Computed values

crystal; symmetry; case; functional; remark; result
anti-NiAs-type NbN; -; +3% uniaxial strain along [11-20], other dimensions held; PET-OMat-S (machine-learned potential); -; "E(ε) − E(0) 15.75 meV per atom; uniaxial normal stress (compression negative) 14.82 GPa"
monoclinic C10H4Br4N2; Cc; at 6 GPa; DFT-LDA; -; CBM effective mass 2.08 mₑ
monoclinic Mg4SSeTe2; C2/m; -; SevenNet-0 (machine-learned potential); without LO-TO splitting; ω_max(Γ) 253 cm-1
B2AsBi; R3m; -2% uniaxial strain along [11-20]; r2SCAN meta-GGA; -; average Poisson strain 0.292 %
tetragonal CoCu2Al2; I4/mmm; -; EAM (force field); -; "elastic stiffness coefficient c44 55.97 GPa; Poisson's ratio (Voigt–Reuss–Hill average) 0.342; polycrystalline longitudinal sound velocity 4.882 km/s; speed of sound (shear waves, polycrystal) 2.390 km/s; Θ_D (elastic) 333.8 K"
monoclinic Sr2ZrPbO6; C2/m; -; DFT (PBEsol); -; volume 14 Å^3/atom
rhombohedral KCN; R3m; at 20 GPa; DFT (PBEsol); -; volume 13 Å^3/atom
monoclinic FeCo6Ga3; P2_1/m; -3% uniaxial strain along [100]; HSE06 hybrid DFT; -; "density of electronic states g(E) within roughly 0.4 eV on either side of the Fermi level 0.281 states/eV per atom; degree of spin polarisation around E_F -15.87 %; maximum atom-resolved spin moment 3.245 μ_B"
triclinic C4H5N3O2; P1; +2% uniaxial strain along [010], other dimensions held; rVV10; -; "m_h* (harmonic average over directions) 1.551 mₑ; E(ε) − E(0) 0.426 meV per atom; uniaxial normal stress (compression negative) 0.705 GPa"
Mg6TiO8; Fm-3m; +2% uniaxial strain along [001]; DFT (PBEsol); -; volume 10 Å^3/atom
orthorhombic Ni5Al; Pmmn; -; MACE-MPA-0 (machine-learned potential); -; volume 11 Å^3/atom
triclinic Ag2Ga2SSe3; P1; P1 order with 67% unlike pairs; r2SCAN meta-GGA; -; configurational energy (C2 ordering taken as zero) 0.012 meV per atom
tetragonal Ti2RhNiAg2Al2; P-4m2; -; vdW-DF3-opt2; -; volume 15 Å^3/atom
orthorhombic CCl2F2; Fdd2; -; HSE06+D3; -; calculated band-gap energy 7.6 eV
orthorhombic Mg5BeNiSe8; Immm; -; PBE0; -; calculated band-gap energy 1.3 eV
tetragonal SrIn4Ge3; P4/mmm; -; SevenNet-0 (machine-learned potential); -; lowest zone-center optical phonon frequency (negative if imaginary) 16.58 cm-1